First-principles data

## HfO (P-62m)
HSE06 hybrid DFT results
atomic volume: 12 A^3/atom

## CaAuBiSe3 (P21/m), (010) surface, 8.1 Å film
HSE06 hybrid DFT results
IP: 5.5 eV